formula	space group	case	theory	remark	result
reaction Ta(NH2)(Cp)* → Ta(NH2)* + (Cp)* on N-terminated ε-TaN(10-11)	-	-	harmonic transition-state theory on rev-vdW-DF2	this method missed its lab check on barriers; the saddle has no imaginary mode on a rigid slab; the surface itself rearranges	log10 of the forward rate constant in s⁻¹ (200 °C) -12.4; log10 of the forward rate constant in s⁻¹ (300 °C) -7.9; log10 of the forward rate constant in s⁻¹ (400 °C) -4.8; log10 of the backward rate constant in s⁻¹ (300 °C, per site at unit coverages) -1.2
low-density a-InGaZnO$_{4}$ model with ρ = 5.24 g·cm⁻³	-	O atom (neighbours Ga at 1.88 Å (which has 4 O), Zn at 1.95 Å (4 O), In at 2.13 Å (6 O), Zn at 2.16 Å (4 O)), defect-free, melt-quenched sample 7, broadened by 1 eV, energy scale aligned to the experimental peak of ZnO	LAK with a full core hole on r2SCAN geometries	such values missed their lab check; a learned potential made the glass	onset of the O K-edge absorption (where the cross-section reaches 0.25 Mb) 532.11 eV; centroid of the O K-edge absorption (over 528 to 548 eV) 538.62 eV; peak energy of the O K-edge absorption (1st of 2 peaks) 538.3 eV; peak energy of the O K-edge absorption (2nd of 2 peaks) 546.6 eV
reaction Mo(CH2CHCH2)Cp(CO)2* → Mo(CH2CHCH2)Cp(CO)* + CO* on Mo(321) precovered with 1.8 (Cp) per nm²	-	surface cell area 1.67 nm²	harmonic transition-state theory on RPBE//rev-vdW-DF2	an adsorbate's ring lies on the surface, and has nearly left its metal; it may split as it lands; may be too fast, as any rise to the separated fragments isn't counted	log10 of the forward rate constant in s⁻¹ (200 °C) 9.5; log10 of the forward rate constant in s⁻¹ (300 °C) 10.2; log10 of the forward rate constant in s⁻¹ (400 °C) 10.7
monoclinic Ga$_{2}$O$_{3}$	-	Ga-site Pd ($\mathrm{Pd_{Ga}}$), charge -1, spin 1, on the Ga site with 6 O at a mean 2.00 Å, about Cs symmetry, nucleus: Ga with 6 O at 1.89 to 2.09 Å, 3.06 Å from the atom with the most spin, mean of 2 alike	HSE06 hybrid DFT	-	quadrupole coupling eQVzz/h of ⁶⁹Ga -7.74 MHz; field-gradient asymmetry η 0.80; net spin on the atom (in its Voronoi cell) -0.001 electrons; net s spin on the atom (in its PAW sphere) -0.001 electrons; net p spin on the atom (in its PAW sphere) -0.001 electrons
the gas-phase ligand exchange ScCl3 + SiF4 → ScCl2F + SiClF3	-	-	CCSD(T)//ωB97X-D3(BJ)	not checked against measurements; the saddle lies below the separated products; part of the path wasn't followed, so the barrier may be higher; its basis overbinds saddles with such heavy atoms, so the barrier is probably too low	transition-state enthalpy at 298 K (relative to the separated reactants, singlet path) 9.7 kJ/mol
nickel substituting for aluminum at the coincidence interface of NiAl(110) with N-terminated wurtzite-type AlN(000-1)	-	single antisite per 0.93 nm², domain-matched 8:11 in surface cells, rotated 12.4°, residual strain of 3.7% and -2.7% in the AlN	r2SCAN meta-GGA	not checked against measurements; an idealized interface, with no sites tried inside the AlN	segregation energy from a substitutional site in bulk NiAl (negative if bound) (most stable site) -0.46 eV
orthorhombic RhSi	Pnma	Mg dissolved, element-rich limits at μ$_{i}$ = μ$_{i}$(pure element) or where a vacancy formation energy reaches zero, other compounds neglected	optB86b-vdW on r2SCAN geometries	the same calculation in r2SCAN missed its lab check	equilibrium activation energy of diffusion by Si vacancies, from its most stable site (Rh-rich) 2.24 eV; equilibrium activation energy of diffusion by Si vacancies, from its most stable site (Si-rich) 4.86 eV
F-43m GaAs host with manganese incorporated at 3.12% of the gallium lattice positions (6.9×10²⁰ cm⁻³)	-	ordered doping, neutral -43m-symmetry centers, lattice parameters constrained to undoped r2SCAN values, excluding spin-orbit coupling	TASK on r2SCAN geometries	the same calculation in HSE06 missed its lab check	rise of the absorption edge (undoped host with as many holes in rigid bands) 0.421 eV; optical effective mass (undoped host with as many holes in rigid bands) 0.400 m_e; unscreened plasma energy (undoped host with as many holes in rigid bands) 1.54 eV
ZnSe (F-43m) with Br on 6.25% of the Se sites (1.4×10²¹ cm⁻³)	-	periodic array of neutral dopants, at the undoped r2SCAN lattice, no spin-orbit coupling	TASK on r2SCAN geometries	not checked against measurements	band velocity relative to the undoped band's (corrected for the array's band folding, at the Fermi surface) 0.99; spectral weight kept by the unfolded band (at the Fermi surface) 96 %; share of the band on Br (at the Fermi surface) 3.2 %; share of the band on the replaced atom before doping (at the Fermi surface) 2.7 %
Ga-Zn-O in the amorphous phase (Ga:Zn at. ratio 1:1)	-	O atom (bonded to 2 Ga and 1 Zn; 3.23 Å from the defect) at interstitial H (charge -1; as a hydroxyl; nearest metals Zn at 2.5 Å, Ga at 2.6 Å, Ga at 2.6 Å, Zn at 2.7 Å and Zn at 2.9 Å)	LAK on r2SCAN geometries	such values missed their lab check; a learned potential made the glass; metals trap two of the electrons	quadrupole coupling C_Q of ¹⁷O 3.77 MHz
atomic H adsorbed on Ru(10-15) precovered with 1.8 dmpd per nm²	-	1.69 nm² cell, dmpd: 2,4-dimethylpentadienyl	optB88-vdW//rev-vdW-DF2	the same calculation in rev-vdW-DF2 missed its lab check on clean surfaces	formation energy (against H2(g)) -0.67 eV
Rh(111) surface step CH$_{3}$CH$_{2}$OH(a) → CH$_{3}$CH$_{2}$O(a) + H(a) (1.9 MeCp/nm² preadsorbed)	-	surface cell area 1.57 nm²	optB88-vdW//rev-vdW-DF2	not checked against measurements	reaction energy (each species adsorbed separately) -0.11 eV
amorphous mixed oxide of indium, gallium and zinc in the atomic proportions 2:3:1	-	Ga atom (bonded to 4 O; 3.90 Å from the defect) at an O vacancy (charge 0; the missing O was bonded to 2 Ga and 1 Zn; nearest metals Ga at 0.9 Å, Ga at 2.0 Å, Zn at 2.2 Å, Zn at 2.9 Å and Ga at 3.2 Å)	r2SCAN meta-GGA	not checked against measurements; a learned potential made the glass; includes a lasting rearrangement of the glass; with the core hole its sign may differ	initial-state Ga 1s binding-energy shift (relative to its element's mean in the defect-free film) 0.10 eV; initial-state Ga 1s binding-energy shift (relative to the same atom without the defect) 0.14 eV
ordered Hf$_{0.5}$Zr$_{0.5}$O$_{2}$	Pc	Hf-site Zn ($\mathrm{Zn_{Hf}}$), polar orthorhombic phase, Hf and Zr in alternate (001) planes, charge -1, spin 1/2, about C1 symmetry, nucleus: Hf with 7 O at 2.03 to 2.27 Å, 4.69 Å from the atom with the most spin	r2SCAN on HSE06 geometries	this charge is never the stable one	net spin on the atom (in its Voronoi cell) 0.001 electrons
amorphous Hf$_{2}$Si$_{2}$O$_{5}$N$_{2}$ network	-	reaction Hf-N + H2 → Hf-H + H-N of one molecule with one Hf-N bond, reactive Hf–N bond of 2.05 Å, one chosen for a low product, attacked Hf bound to 3 N and 3 O, leaving N bound to 1 Si and 2 Hf, angles 116° and 130° to the bond	PBE0-D3(BJ) on r2SCAN+rVV10 geometries	a learned potential made the glass	theoretical gap of the cell at Γ (before the molecule comes) 4.96 eV; theoretical gap of the cell at Γ (with the molecule beside it, before it reacts) 4.91 eV
AlN(10-10) with NH$_{2}$ and H coadsorbed one per site on all first-layer Al and N atoms respectively	-	band of the rock of NH2 bonded to Al (mixed with the Al-N stretch of NH2 bonded to Al; 2 modes per cell) at the reacting site after the step N-H* + MoO2Cl2 → N-MoO2Cl* + HCl, cell area 0.9 nm²	r2SCAN+rVV10	not checked against measurements; the product may have lower forms	infrared intensity (per cell, field normal to the surface) 15 km/mol
bcc Mo(110) / Ca-terminated CrB-type CaSi(010) junction	-	stacking from bottom to top, 15:6 coincidence cell, strain ≤ 0.5%, close-packed rows rotated by 19° from one crystal to the next	PBEsol + Landauer transport	the same calculation in r2SCAN missed its lab check on sharp joins of pure metals; an idealized interface; a layer is distorted or partly rebuilt; may not be converged; sensitive to the cell, as the crystal has few channels; a lower structure may exist	specific resistance 10.6 fΩ m²; mean electron reflection probability (incident from the upper CaSi) 62.2 %; Landauer conductance per area 0.07378 ×10¹⁵ S/m²
Ga dangling bond (backed by three N) with added SH near the interface of HfO2 on GaN(0001)	-	interface 1 (HfO$_{2}$ on Ga-polar GaN(0001)), 0.7 Å into the GaN	HISS	one site in one model; shallow levels aren't counted; a lower structure may be missing; the passivant also bonds to other atoms; its depth differs with its charge	stable charge with the Fermi level at the VBM of GaN 2 e; stable charge with the Fermi level at the CBM of GaN 0.00 e
amorphous HfSiO$_{4}$ network	-	reaction Si-O + HBr → Si-Br + H-O of one molecule with one Si-O bond, one bond selected for low TS and product energies, r = 1.6 Å, CN(attacked Si) = 4 O, CN(leaving O) = 2 Si, angle at the leaving atom 130°	r2SCAN+rVV10	this method missed its lab check on reaction energies; a learned potential made the glass; the search is unsure in glasses with a metal; the attacked bond doesn't fully break	reaction energy (from the free gas and the empty glass, negative if favourable) -0.48 eV
amorphous mixed oxide of indium, gallium and zinc in the atomic proportions 3:2:1	-	In atom (bonded to 5 O; 2.67 Å from the defect) at an O vacancy (charge +2; the missing O was bonded to 4 In; nearest metals In at 2.4 Å, In at 2.4 Å, In at 2.6 Å, In at 2.7 Å and Ga at 3.3 Å)	HSE06 on r2SCAN geometries	such values missed their lab check, which had only other elements; a learned potential made the glass; includes a lasting rearrangement of the glass	quadrupole coupling C_Q of ¹¹⁵In 191 MHz
monoclinic HfO2	P21/c	Nb on Hf's site next to a vacancy of Hf, charge -3, atom: O with 2 Hf at 1.93 to 2.00 Å, 2.1 Å from the defect	PBEsol ΔSCF on r2SCAN geometries	such values missed their lab check	core-level O 1s binding-energy shift (relative to the same site in the perfect crystal) -1.57 eV; core-level O 1s binding-energy shift (relative to the mean over O's sites in the perfect crystal) -1.80 eV
α-cristobalite SiO2(101) with 4.9 single silanols per nm²	-	reaction O-Si(SiCl3)Cl2* + NH3 → O-SiCl2(NH2)* + SiHCl3 (co-reactant's ligand exchange; following O-H* + Si2Cl6 → O-Si(SiCl3)Cl2* + HCl; the grafted Si is bonded to one O of the surface; SiCl3 = trichlorosilyl), 1.63 nm² cell	rev-vdW-DF2//r2SCAN+rVV10	not checked against measurements	adsorption energy before reaction (negative if bound) -0.63 eV; reaction energy (from the separated reactants to the separated products) -0.40 eV; reaction energy (from the separated reactants to the separated products, at the best site found) -0.75 eV; reaction energy (from the separated reactants to the adsorbed products, before desorption) -0.87 eV; desorption energy of the gaseous product 0.47 eV
pristine GaSb(110)	-	etch step CH3Cl(g) → CH3 (on 1 Sb) + Cl (on 1 Ga) (CH3Cl breaking its C-Cl bond), 1.58 nm² surface cell	r2SCAN+rVV10	charges from the smooth valence density	Bader charge of the reacting Ga atom at the transition state 0.51 e; Bader charge of the reacting C atom at the transition state -0.16 e; Bader charge of the reacting Cl atom at the transition state -0.46 e
adsorbate-free rutile-type TiO$_{2}$(110)	-	ordered monolayer of the thiol C2H6S (R-SH → RS* + H*, R = ethyl, H* on a surface anion)	r2SCAN+rVV10 on rev-vdW-DF2 geometries	this kind of calculation missed its lab check; sensitive to the slab's thickness; at one density or more, not every molecule is bonded to the surface; at one density or more, protons moved, so the layer isn't quite the equation's product	packing density with the lowest energy per molecule (out of 2.61, 3.49 and 5.23) 3.49 molecules/nm²